Calculated properties

r2SCAN on HSE06 geometries run on h-BN, Mg_B–N_B pair, at the measured lattice, charge +2, spin 1/2, about C1 symmetry, nucleus: N with 2 B at 1.43 Å and 1 Mg at 1.97 Å, with the most spin finished: ¹⁴N quadrupole coupling constant e²qQ/h = 3.66 MHz, net unpaired spin inside the atomic Voronoi polyhedron = 0.602 electrons
HSE06 hybrid DFT run on AlN, Li_Al–V_N pair, charge -2, spin 1/2, about Cs symmetry, nucleus: N with 4 Al at 1.88 to 1.90 Å, 1.9 Å from the atom with the most spin (remark: the sign means little, as η is near 1) finished: ¹⁴N quadrupole coupling constant e²qQ/h = 0.10 MHz, asymmetry of the EFG tensor = 0.99